PbSO3 (P21/m) by MACE-MPA-0 (machine-learned potential) → heat of formation -1.5 eV atom⁻¹; vs experimental value: PbSO3 (phase not stated): formation enthalpy -669.9 kJ/mol (298 K)